First-principles data

formula, case, functional, remark, "mean ICOHP before the modification step for the back bonds to gold that remain intact, at a lifted surface gold atom bonded to 3 of the added oxygen atoms [eV]", average ICOHP per intact back bond to Au on the modified surface (raised surface Au coordinated by 3 added O) [eV]
"O-covered Au(111) at a coverage of 20.6 O atoms/nm², starting from the clean surface", 0.87 nm² slab cell, r²SCAN+rVV10, "a rebuilt layer, which a real surface needn't reach; from a provisional projection", -0.74, -0.45